Calculated properties

Ga₂Se (gallium selenide) (P3̄m1)
functional: r2SCAN+rVV10
formation enthalpy: -0.24 eV per atom

Mn-Ir compound MnIr₃ (Pm3̄m)
functional: DFT-r2SCAN
formation enthalpy: -0.22 eV per atom

K₂Si₂B₆O (R3̄m)
functional: DFT-r2SCAN
computed band gap: 2.58 eV

MgB₃C₂N (C2/c)
functional: DFT-r2SCAN
bulk modulus B: 153 GPa

Ti3V2N5 (P63/mmc), (10-17) surface
functional: DFT-PBEsol
surface energy γ: 2.30 J/m2

Mg-Pt-Al compound MgPtAl (P6₃/mmc)
functional: DFT-r2SCAN
relative total energy ΔE of the half-Heusler structure: 72 meV atom⁻¹

LaMoN₃ (lanthanum molybdenum nitride) (C2/c)
functional: DFT-r2SCAN
bulk modulus B: 91 GPa

FrMoO₃F (P4bm)
functional: DFT-HSE06
computed band gap: 3.03 eV